With HSE06, we obtain for trigonal ZnMg2As2 (No. 156) (temperature: 300) a lattice thermal conductivity (LTC) along the highest-LTC direction, HSE06-BTE, 300 K of 1.99 W/m-K, an orientation-averaged phonon thermal conductivity at 300 K excluding phonon-isotope scattering (BTE with the HSE06 hybrid functional) of 1.75 W/m-K, a fraction of the scattering of heat-carrying phonons arising from four-phonon (4ph) processes in an HSE06 Boltzmann transport calculation at 300 K of 11.9 %, a κ-weighted median phonon MFP (HSE06, BTE, 300 K) of 7.7 nm, an a-axis lattice thermal conductivity at 300 K (BTE, HSE06) of 1.99 W/m-K and a b-axis lattice thermal conductivity at 300 K (HSE06, phonon BTE) of 1.99 W/m-K.